First-principles data

r2SCAN+D3(BJ)-ATM run on Ga4GeO4 [I-4] finished: mean electron mass = 0.16 electron masses
r2SCAN meta-GGA run on Li3CuAg2At6 [P31m] finished: mean electron mass = 0.16 electron masses
TASK run on ScNaFr2Br2Cl4 [I4/mmm] (remark: doubtful) finished: mean electron mass = 4.11 electron masses
r2SCAN+D3(BJ) run on Li2HfCl6 [R-3] (remark: doubtful) finished: mean electron mass = 2.94 electron masses